First-principles data

According to rev-vdW-DF2//PBE0-D3(BJ), the gas-phase reaction AlH2(Me-amd) → AlH(CH3NC(CH2)NCH3) + H2 (Me-amd: N,N'-dimethylacetamidinate) (remark: the same calculation in ωB97M-V missed its lab check on main-group barriers) has a transition-state enthalpy relative to reactants at 298 K, one step of 184.9 kJ/mol.
According to PBEsol on r²SCAN+rVV10 geometries, a freestanding (112)-oriented tetragonal Hf0.5Zr0.5O2 (P42/nmc) thin film with a thickness of 8 cation layers (indexing cell 3.6 × 3.6 × 5.2 Å, alternate-plane Hf/Zr order, substitution per face: 1 NH for O per 37 Å²) (remark: not checked against measurements; it may have no barrier to the lower form; rough, as the bare film leaves this phase; only metastable) has a total-energy change per substitution of NH for O on the bare film, with uptake of NH3 and release of H2O (negative when energetically favoured) of 1.314 eV.
According to ωB97M-V//ωB97X-D3(BJ), the gas-phase dissociation ZrCpBr3⁺ → ZrCpBr2⁺ + Br (remark: not checked against measurements) has a fragmentation energy at 0 K of 1.58 eV.
At the r²SCAN+rVV10 level, monoclinic (P21/c) ZrO2 with Ti on 18.8% of the cation sites (stress-free, one quasi-random Zr26Ti6O64 cell) (remark: not checked against measurements) shows a Hill-averaged bulk modulus of 159 GPa and a G_VRH of 82 GPa.
At the rev-vdW-DF2 level, the reaction Rh(acac)(CO)2(g) + 3/4 chd(g) → Rh(s) + 5/4 C6H6(g) + 4 CO(g) + 11/4 H2(g) (acac: acetylacetonate, chd: 1,3-cyclohexadiene) (remark: this method missed its lab check, putting depositions too far uphill) shows an electronic contribution to the reaction energy of 4.31 eV, a Gibbs free energy change at 200 °C for gaseous reactants and products each at 1 bar of -0.52 eV, a Gibbs free energy change at 300 °C for gaseous reactants and products each at 1 bar of -1.36 eV and a Gibbs free energy change at 400 °C for gaseous reactants and products each at 1 bar of -2.20 eV.
At the r²SCAN-D4//ωB97X-D3(BJ) level, gas-phase ZnF⁺ production via e⁻ + ZnF(OH) → ZnF⁺ + OH + 2e⁻ (remark: not checked against measurements) shows a thermodynamic threshold (T = 0 K) of 13.67 eV.
At the r²SCAN-D4//ωB97X-D3(BJ) level, the gas-phase dissociative ionization e⁻ + RhH(CO)4 → Rh(CO)4 + H⁺ + 2 e⁻ (remark: not checked against measurements) shows a thermodynamic threshold (T = 0 K) of 16.39 eV.
According to ωB97M-V//r²SCAN+rVV10, the ligand transfer F* + BCl3 → Cl* + BFCl2, which hands Cl to a top Ga atom (originally bonded to 3 F and 2 O; already with 2 Cl in place of as many F) on β-Ga2O3(010) slab with a fluorinated surface holding 11.6 F per nm² (cell area 1.37 nm²) (remark: not checked against measurements; the ligand ends on another atom; the surface is metastable, as it has a lower form) has a net reaction energy including product desorption, relative to the separated reactants of -1.00 eV.
At the r²SCAN + defect scattering theory level, a Cu atom occupying a W lattice site (CuW) in WSi2 (space group I4/mmm) (remark: not checked against measurements; only the initial slope, as a whole at.% may add far less) shows a Δρ_0,avg/c in the dilute limit of 85.2 μΩ cm per at.%, a specific residual resistivity along the a axis (dilute limit) of 116 μΩ cm per at.% and a specific residual resistivity along the c axis (dilute limit) of 23.9 μΩ cm per at.%.
According to r2SCAN, N on O's site next to Si on Zr's site in monoclinic ZrO2 (space group P21/c) (charge +3, at a 3-fold site of O, C1 symmetry, atom: the defect's N, with 2 O, 1 Si and 1 Zr as neighbours) has a largest eigenvalue of the on-site force-constant matrix (all other atoms held fixed) of 36.2 eV/Å², an on-site IFC (intermediate axis, other atoms fixed) of 20.3 eV/Å² and a minimum principal value of the onsite force-constant tensor Φ_ii (all other atoms clamped) of 17.4 eV/Å².
At the r²SCAN+rVV10//rev-vdW-DF2 level, Si-terminated hexagonal MoSi2(10-11) covered with atomic oxygen (A = 1.07 nm²) (remark: not checked against measurements; lies above a mixture of thinner and denser layers in rev-vdW-DF2) shows an average formation energy per adsorbate at a coverage of 3.7 nm⁻², relative to gas-phase O2 of -3.70 eV and an average formation energy per adsorbate at a coverage of 9.4 nm⁻², relative to gas-phase O2 of -3.81 eV.
According to HSE06 (relaxed in HSE06), substitutional F at the O site in a-InGaZnO with In:Ga:Zn = 2:2:1 (O position with first-shell In at 2.05, 2.07, 2.14 Å in the undefected host, E_F at the CB minimum, (1/2)F2 and (1/2)O2 as energy references) (remark: a learned potential made the glass; not checked against measurements; one site in one model; includes a lasting rearrangement of the glass) has a formation energy in charge state -1 of 0.63 eV.